Computed values

- clean Ru(0001) surface, surface Ru atom (bonded to 9 Ru, and to Al of the adsorbate; level with the adsorbate-free surface's top heavy atom) beside the adsorbed product of the step AlMe3 → AlMe2* + Me*, areal coverage of 0.99 per square nanometer: r²SCAN+rVV10 (remark: the product may have lower forms) shortest bond length Ru-Ru 2.57 Å, longest bond length Ru-Ru 2.86 Å, bond length Ru-Al (to the adsorbate) 2.48 Å